Calculated properties

When the Co_C defect in 4H-silicon carbide (4H, [Co_C(k)] = 1×10²⁰ cm⁻³, q = +1, Co atom relaxed off-site, akin to an interstitial–vacancy complex, electron–phonon scattering not included) is calculated with PBEsol (partly with r2SCAN force constants) + T-matrix and Boltzmann transport (remark: the same calculation in r2SCAN missed its lab check on dopants that give free carriers; the defect's scattering is probably a little low; from a small supercell, whose images affect the defect strongly; rough, as a distortion around the defect is nearly unstable), the mean inverse phonon lifetime at 2 THz from defect-induced force-constant changes alone is 2.0 ns⁻¹, the mean inverse phonon lifetime at 3 THz from defect-induced force-constant changes alone is 45 ns⁻¹, the mean inverse phonon lifetime at 4 THz from defect-induced force-constant changes alone is 190 ns⁻¹, the mean inverse phonon lifetime at 6 THz from defect-induced force-constant changes alone is 46 ns⁻¹, the mean inverse phonon lifetime at 8 THz from defect-induced force-constant changes alone is 130 ns⁻¹ and the mean inverse phonon lifetime at 12 THz from defect-induced force-constant changes alone is 140 ns⁻¹.